Formula	Symmetry	System	Method	Remark	Result
gas-phase dissociative ionization e⁻ + Pd(allyl)2 → Pd(allyl) + allyl⁺ + 2 e⁻	-	-	CCSD(T)//ωB97X-D3(BJ)	not checked against measurements	thermochemical threshold energy at 0 K 11.35 eV
ordered In0.75Al0.25As	P-43m	platinum on the indium site, chemically ordered alloy	HSE06	-	zero phonon line (hole capture at charge -1) 0.63 eV
amorphous In-Ga-Zn oxide (In:Ga:Zn = 3:1:1)	-	O atom (of those within 4 Å) whose 1s level changes most at an O vacancy holding one H (charge +1)	r2SCAN	such values missed their lab check; a learned potential made the glass; some sites include a lasting rearrangement of the glass	size of the quadrupole coupling C_Q of ¹⁷O (mean over 24 sites) 3.32 MHz; size of the quadrupole coupling C_Q of ¹⁷O (lowest of 24 sites) 1.23 MHz; size of the quadrupole coupling C_Q of ¹⁷O (highest of 24 sites) 5.47 MHz; scatter (1σ) of the size of the quadrupole coupling C_Q of ¹⁷O (over 24 sites) 1.31 MHz; size of the quadrupole coupling C_Q of ¹⁷O (mean over the 5 sites where it's bonded to 2 In and 2 Zn) 3.07 MHz; size of the quadrupole coupling C_Q of ¹⁷O (mean over the 3 sites where it's bonded to 3 In) 4.48 MHz
β-Si3N4(0001) with 6.0 NH2 and 6.0 NH per nm²	-	etch step (*N)2SiF2 + HF(g) + HF(g) → (*N)SiF3 + *NH + HF(g) (HF breaking the Si-N back bond, with a second HF as the proton's relay; once the site has reacted with 1 HF; the site also has a dative bond to *NH2), 1.50 nm² cell	ωB97M-V//r2SCAN+rVV10	not checked against measurements; other bonds change too	reaction energy (from the separated reactants to the separated products, at the best site found) -1.59 eV
a shorted capacitor of polar (Pca21) HfO2 (001) between Mo(110) electrodes	-	8 cation planes thick, bcc Mo strained to fit the film, abrupt single-domain model, polarization counted from cubic fluorite, with 1/2 O added and 1/2 H added for each outermost cation at its top interface, polarized away from the top interface, planes counted from the interface that the polarization points away from	r2SCAN+rVV10	not checked against measurements	mean cation Bader charge in cation plane 7 2.65 e; mean cation Bader charge in cation plane 8 2.30 e
h-BN	P63/mmc	Mg on B's site next to Si on B's site, at the measured lattice, charge +1, spin 1/2, about C1 symmetry, nucleus: N with 3 B at 1.44 to 1.45 Å, 2.39 Å from the atom with the most spin	HSE06	-	isotropic ¹⁴N hyperfine coupling a 8.79 MHz; axial ¹⁴N hyperfine coupling b (A∥ = a + 2b) 2.59 MHz; quadrupole coupling eQVzz/h of ¹⁴N 0.26 MHz; field-gradient asymmetry η 0.86; net spin on the atom (in its Voronoi cell) 0.042 electrons; net s spin on the atom (in its PAW sphere) 0.004 electrons
C	Fd-3m	Y on C's site, charge +2, spin 3/2, about C3v symmetry, nucleus: C with 3 C at 1.48 to 1.51 Å and 1 Y at 2.00 Å, with the most spin, mean of 3 alike	r2SCAN on HSE06 geometries	the ground state is unsure	net spin on the atom (in its Voronoi cell) 0.557 electrons
amorphous In-Ga-O with In:Ga = 2:1	-	In atom (neighbours O at 2.12, 2.12, 2.17, 2.18 and 2.44 Å; H at 1.93 Å; nearest metal Ga at 3.06 Å; 1.93 Å from the defect) at interstitial H (charge -1; as H on metal; nearest metals In at 1.9 Å, In at 1.9 Å, Ga at 2.3 Å, In at 3.2 Å and Ga at 3.3 Å)	r2SCAN	not checked against measurements; a learned potential made the glass; usually not the lowest form at this charge; without the cell's charged background, about 0.2 eV higher per unit of positive charge; with the core hole its sign may differ	initial-state In 1s binding-energy shift (relative to its element's mean in the defect-free film) 0.12 eV; initial-state In 1s binding-energy shift (relative to the same atom without the defect) -0.21 eV
low quartz SiO2(10-10) with 7.6 vicinal hydroxyls per nm²	-	surface O atom (bonded to Si; accepting an H bond from N, accepting an H bond from O; 0.4 Å below the adsorbate-free surface's top heavy atom) beside reacted HNMe2 (turned into C2H8N (with H from the slab, with no bond to the surface)), surface coverage 0.76 nm⁻²	PBEsol ΔSCF on r2SCAN+rVV10 geometries	its lab check passed, but had no case like this; other products may be lower	core-level O 1s binding energy (from the vacuum level of the adsorbate-free surface, calibrated to one measured line) 536.33 eV; core-level O 1s binding-energy shift (relative to the substrate's own line) -1.75 eV
gaseous Al(OEt)3	-	name: triethoxoaluminium	binary-encounter-Bethe (BEB) theory on G0W0 levels//ωB97X-D3(BJ)	not checked against measurements	electron energy at the peak of the ionization cross section 78 eV
an extra S atom in amorphous Ti37Al27C36	-	in one cell, at the highest saddle of the easiest endless path, with nearby atoms Al 2.24, Al 2.25, Al 2.35, Ti 3.14, Ti 3.14, Ti 3.28 Å away, without zero-point energy	r2SCAN	not checked against measurements; a site's energy may be too low, if the glass itself settled; a cell of the glass isn't fully settled; the settled glass's own saddles weren't calculated, which makes the barrier unsure; a most stable site has a host atom moved to another place, and a lower one may have been missed; for H in metallic glasses such barriers are mostly above the measured ones; a learned potential made the glass	activation energy of diffusion 2.62 eV
interstitial H near the interface of orthorhombic HfO2(100) on amorphous Al2O3	-	1.5 Å into the orthorhombic HfO2 from interface 1, bonded to 1 Hf + 1 O at charge +1, bonded to 2 Hf at charge -1	HSE06	one site in one model; a metastable level; the H stays a proton, with its electrons on the stack's own atoms; this method missed its lab check; includes rebonding	vertical level above valence band of orthorhombic HfO2 (charge 0 to +1) 3.90 eV; relaxation energy after the vertical transition (charge 0 to +1) 1.56 eV; mass-weighted displacement ΔQ between the charge states (+1/0) 8.2 amu^½ Å
Co in place of Al at the Σ = 3 (112) symmetric tilt grain boundary (tilt axis [1-10]) in L1_2 Al3Sc	-	replacing the most tightly squeezed aluminum atom, one solute atom for every 1.64 nm²	r2SCAN	not checked against measurements	segregation energy from a substitutional site in bulk Al3Sc (negative if bound) -0.21 eV
unpassivated RuO2(110) surface	-	etch step *Ru + *OH + HBr(g) → *Ru-Br + H2O(g) (HBr turning OH into H2O; once the site has reacted with 1 HBr), 1.18 nm² surface cell	r2SCAN+rVV10	not checked against measurements; r2SCAN+rVV10's magnetism here may be an artefact	reaction energy (from the separated reactants to the separated products) 0.70 eV; reaction energy (from the separated reactants to the separated products, at the best site found) -0.26 eV; reaction energy (from the separated reactants to the adsorbed products, before desorption) -1.72 eV
unpassivated NiAl(110) surface	-	etch step CHF3(g) → CHF (on 1 Ni) + 2 F (each on 1 Al) (CHF3 breaking its C-F bond), 0.92 nm² surface cell	rev-vdW-DF2//r2SCAN+rVV10	not checked against measurements	adsorption energy before reaction (negative if bound) -0.16 eV; reaction energy (from the separated reactants to the product) -1.35 eV
FeF3(01-12) at its fivefold site	-	reaction Fe* + F* + HBr(g) → FeBr* + HF(g) at a top Fe atom (originally bonded to 5 F), 1.33 nm² cell	rev-vdW-DF2//r2SCAN+rVV10	not checked against measurements; a state may be metastable	reaction energy of the ligand's uptake -0.24 eV
non-crystalline MgSiO3	-	reaction Si-O + HCl → Si-Cl + H-O of one molecule with one Si-O bond, one reaction site chosen for a low transition state: 1.55 Å bond, attacked Si 4-fold coordinated by O, leaving O linked to 1 Si and 1 Mg at 151° from the bond	r2SCAN+rVV10	this method missed its lab check on reaction energies; a learned potential made the glass; other bonds change too; the search is unsure in glasses with a metal; the molecule falls apart with no barrier; the attacked bond doesn't fully break	free energy of reaction (each gas at 1 bar, 25 °C) 0.92 eV; free energy of reaction (each gas at 1 bar, 400 °C) 1.54 eV; free energy of reaction (each gas at 1 bar, 900 °C) 2.34 eV
PtAl2	Fm-3m	fluorite-type structure, under a constant hydrostatic pressure of 4 GPa, in tension along [100], other stresses relaxed, stress and strain counted from the hydrostatic state	RPBE	past the first instability in r2SCAN	true tensile stress (at 55% tensile strain) 36.7 GPa; true tensile stress (at 57.5% tensile strain) 36.5 GPa; true tensile stress (at 60% tensile strain) 36.1 GPa; true tensile stress (at 62.5% tensile strain) 35.4 GPa
adsorbed Ga monomer on fully H-capped Si(111) (one H per topmost Si)	-	-	transition-state theory on r2SCAN+rVV10	this method missed its lab check on barriers; may depend on the cell and k-mesh	rate per path of hopping in the easiest direction (25 °C) 7.8e+10 s⁻¹
non-crystalline La2Si2O7	-	one He atom, at one cell's bottleneck, in a ring of 3 La, 1 Si and 4 O atoms, centred 1.54 Å from the nearest atom of the undisturbed glass, closest contact He to O 2.30 Å	PBE0-D3(BJ) on r2SCAN+rVV10 geometries	not checked against measurements; a learned potential made the glass; bonds of the glass change	barrier to permeation (highest point of the easiest path through the glass, relative to the free gas) 0.96 eV; barrier to diffusion (highest point of the easiest path through the glass, relative to the lowest site) 1.01 eV
Ta_2 on a bare (110)-oriented rutile TiO2 substrate	-	most favorable adsorption geometry found, cluster unreacted with the surface	r2SCAN+rVV10	this method missed its lab check; rests on an intact structure that is metastable against reacting with the surface; depends on the slab's thickness	binding energy per atom against isolated adatoms (positive if bound) 0.88 eV; energy to detach one atom as an isolated adatom 1.75 eV; energy per atom relative to the bulk metal 1.92 eV; binding energy per atom against free atoms (positive if bound) 6.38 eV
gaseous TeMe(OtBu)	-	name: (tert-butoxo)(methyl)tellurium	binary-encounter-Bethe (BEB) theory on Hartree-Fock orbitals with an ωB97M-V threshold	this method missed its lab check	peak total electron-impact ionization cross section 19.7 Å²
amorphous In-Zn-O with In:Zn = 1:5	-	O atom (bonded to 4 Zn at 1.89 to 2.02 Å), defect-free, melt-quenched sample 3	r2SCAN with semicore states	such values missed their lab check; a learned potential made the glass	quadrupole coupling C_Q of ¹⁷O 1.44 MHz
the gas-phase dissociative electron attachment e⁻ + Sb(tBu)Cl2 → Sb(tBu)Cl⁻ + Cl	-	-	PBE0-D3(BJ)//ωB97X-D3(BJ)	not checked against measurements	thermochemical threshold energy at 0 K 2.08 eV
amorphous In-Ga-Zn oxide (In:Ga:Zn = 5:1:6)	-	O atom (bonded to 1 In and 3 Zn; 2.82 Å from the defect) at interstitial H (charge -1; as H on metal; nearest metals Zn at 1.6 Å, Zn at 1.9 Å, In at 2.0 Å, Zn at 2.2 Å and In at 3.4 Å)	r2SCAN	not checked against measurements; a learned potential made the glass; usually not the lowest form at this charge; without the cell's charged background, about 0.2 eV higher per unit of positive charge; with the core hole its sign may differ	initial-state O 1s binding-energy shift (relative to its element's mean in the defect-free film) -0.24 eV; initial-state O 1s binding-energy shift (relative to the same atom without the defect) -0.09 eV
the reaction MoO2Cl2(g) + 10 SiHCl3(g) → MoSi2(s) + 8 SiCl4(g) + 3 H2(g) + 2 H2O(g)	-	-	rev-vdW-DF2	this method missed its lab check, putting depositions too far uphill	electronic reaction energy -2.37 eV; reaction free energy with each gas at 1 bar (200 °C) -2.42 eV; reaction free energy with each gas at 1 bar (300 °C) -2.46 eV; reaction free energy with each gas at 1 bar (400 °C) -2.51 eV
wurtzite AlN	P63mc	Ga on Al's site next to interstitial N, charge -3	r2SCAN	such values missed their lab check	initial-state N 1s binding-energy shift from the perfect crystal (mean over 3 atoms 3.5 Å from the defect's centre, the lower in value of 2 sorts there) -1.98 eV; initial-state N 1s binding-energy shift from the perfect crystal (one atom 3.5 Å from the defect's centre, the higher in value of 2 sorts there) -1.92 eV
Ti2AlN	P63/mmc	magnesium diffusion by exchange with a vacancy, replacing aluminum, with an aluminum-site vacancy as its partner	r2SCAN	this method missed its lab check; diffusion in real samples may be far faster	activation energy of diffusion with equilibrium vacancies (against bulk Al) 4.12 eV
a shorted capacitor of tetragonal (P4mm) PbTiO3 (001) between Ag(001) electrodes	-	16 cation planes thick, ending in TiO2 below and PbO above, fcc Ag strained to fit the film, abrupt single-domain model, polarized toward the top interface, reached by spontaneous reversal from the opposite polarity, planes counted from the interface that the polarization points away from	r2SCAN+rVV10	not checked against measurements; the electrode is strained by up to 5.0%	density of states at the Fermi level in cation plane 7 9e-06 per eV per cation; density of states at the Fermi level in cation plane 8 1.3e-05 per eV per cation; density of states at the Fermi level in cation plane 9 8e-06 per eV per cation; density of states at the Fermi level in cation plane 10 0.00011 per eV per cation; density of states at the Fermi level in cation plane 11 0.00018 per eV per cation; density of states at the Fermi level in cation plane 12 0.0012 per eV per cation
borophosphosilicate glass with three B and two P to 14 Si (modelled as Si28B6P4O75)	-	reaction P-O + HCl → P-Cl + H-O of one molecule with one P-O bond, at one 1.56 Å bond picked as typical, with the attacked P bonded to 4 O, and the leaving O to 1 P and 1 Si at an angle of 138° to the bond, in the product	r2SCAN+rVV10	the glass is a bond-switching model	Bader charge of the attacked P 3.58 e; Bader charge of the leaving O -1.48 e; Bader charge of the molecule's Cl -0.60 e; Bader charge of the transferred H 0.67 e
Hf-O bond cleavage in the Hf(OH)3-OTi(OH)3 cluster model of doped or mixed HfO2 by HCl in aqueous solution	-	3 extra explicit H2O, [etchant] = 1 M (pre-associated), not the lowest path found, metal first coordinates the incoming group	r2SCAN-D4/SMD//B3LYP-D4	this method missed its lab check; the metal has fewer neighbors than in many solids, so may react far more easily than its film; the metal may hold too few waters; ωB97M-V's barriers on metals are below measured ones; forms with a further bridge, which can be much lower, were left out	Gibbs energy barrier at 25 °C (largest rise from the reactants or any minimum reached first) 67.4 kJ/mol
aqueous reaction of the HF2⁻ ion with HfF3-NH2 (a model cluster for the oxidised surface of hafnium nitride) that breaks the Hf–N bond	-	3 added explicit waters, c(etchant) = 1 mol/L, via initial addition of the new group to the metal	DLPNO-CCSD(T)/CBS//B3LYP-D4 plus ωB97M-V/SMD solvation	this method missed its lab check; the metal has fewer neighbors than in many solids, so may react far more easily than its film; the metal may hold too few waters; ωB97M-V's barriers on metals are below measured ones	Gibbs energy barrier at 25 °C (largest rise from the reactants or any minimum reached first) 52.8 kJ/mol; log10 of the Eyring rate per bond in s⁻¹ (25 °C, 1 mol/L of etchant) 3.5